Calculated properties

r²SCAN+rVV10 gives MgHg12 in No. 204 an atomic volume of 23.8 Å^3/atom.

r²SCAN+U gives dittmarite-type KMnPO4·H2O an atomic volume of 11.5 Å^3/atom.

r²SCAN+rVV10 predicts that ZnGa2SnAs4 in No. 121 has an atomic volume of 23.7 Å^3/atom.

r²SCAN gives ZrGa8C7 in R-3m an atomic volume of 12.3 Å^3/atom.